DFT results

With HSE03, we obtain for the Sc-Fe-Rh compound Sc$_{3}$FeRh$_{2}$ (P4/mmm, no. 123) (remark: doubtful) a G$_{Hill}$ of 26.36 GPa, a Young's modulus (Voigt–Reuss–Hill average) of 73.37 GPa, an elastic tensor component C$_{11}$ of 141.9 GPa, an elastic tensor component C$_{12}$ of 127.6 GPa, an elastic tensor component C$_{13}$ of 75.00 GPa and an elastic tensor component C$_{33}$ of 176.0 GPa.
With PET-OMAD-S (machine-learned potential), we obtain for CaAg2Ga (R-3m) a G$_{Hill}$ of 22.83 GPa, a Young's modulus (Voigt–Reuss–Hill average) of 58.84 GPa, an elastic tensor component C$_{11}$ of 121.7 GPa, an elastic tensor component C$_{12}$ of 52.86 GPa, an elastic tensor component C$_{13}$ of 26.38 GPa and an elastic tensor component C$_{33}$ of 40.45 GPa.
With PET-OMAD-S (machine-learned potential), we obtain for BeAu$_{2}$SiSe$_{4}$ (I$\bar{4}$2m, no. 121) a G$_{Hill}$ of 25.17 GPa, a Young's modulus (Voigt–Reuss–Hill average) of 67.57 GPa, an elastic tensor component C$_{11}$ of 85.99 GPa, an elastic tensor component C$_{12}$ of 55.16 GPa, an elastic tensor component C$_{13}$ of 65.12 GPa and an elastic tensor component C$_{33}$ of 112.8 GPa.
Calculations on AgZnVS$_{4}$ (silver zinc vanadium sulfide) (I$\bar{4}$, no. 82) with PBEsol yield a G$_{Hill}$ of 12.50 GPa, a Young's modulus (Voigt–Reuss–Hill average) of 33.21 GPa, an elastic tensor component C$_{11}$ of 43.13 GPa, an elastic tensor component C$_{12}$ of 19.82 GPa, an elastic tensor component C$_{13}$ of 28.65 GPa and an elastic tensor component C$_{33}$ of 57.61 GPa.
Calculations on CaRuIrAs$_{2}$ (calcium ruthenium iridium arsenide) (I$\bar{4}$m2, no. 119) with PET-OMAD-S (machine-learned potential) yield a G$_{Hill}$ of 43.71 GPa, a Young's modulus (Voigt–Reuss–Hill average) of 113.0 GPa, an elastic tensor component C$_{11}$ of 203.2 GPa, an elastic tensor component C$_{12}$ of 83.32 GPa, an elastic tensor component C$_{13}$ of 57.29 GPa and an elastic tensor component C$_{33}$ of 91.58 GPa.
Calculations on ordered YMo$_{0.5}$W$_{0.5}$O$_{4}$ (C2, no. 5) with MACE-MPA-0 (machine-learned potential) yield a G$_{Hill}$ of 59.51 GPa, a Young's modulus (Voigt–Reuss–Hill average) of 156.1 GPa, a highest phonon frequency at q = 0 for the cell used in the calculation of 774.1 cm⁻¹, a polycrystalline Poisson's ratio ν (Hill average) of 0.311, a polycrystalline longitudinal elastic wave velocity v$_{l}$ of 5.858 km/s and a transverse elastic wave velocity in the polycrystal of 3.067 km/s.
Calculations on In5Sb3Te3 (Pmm2) with PBEsol yield a G$_{Hill}$ of 13.40 GPa, a Young's modulus (Voigt–Reuss–Hill average) of 34.43 GPa, a polycrystalline Poisson's ratio ν (Hill average) of 0.285, a polycrystalline longitudinal elastic wave velocity v$_{l}$ of 2.816 km/s, a transverse elastic wave velocity in the polycrystal of 1.544 km/s and a θ$_{D}$^el of 155.9 K.
Calculations on CaHgF$_{4}$ (calcium mercury fluoride) (P4/mmm, no. 123) with BLYP yield a G$_{Hill}$ of 28.79 GPa, a Young's modulus (Voigt–Reuss–Hill average) of 78.44 GPa, an elastic tensor component C$_{11}$ of 130.1 GPa, an elastic tensor component C$_{12}$ of 83.33 GPa and an elastic tensor component C$_{13}$ of 66.22 GPa.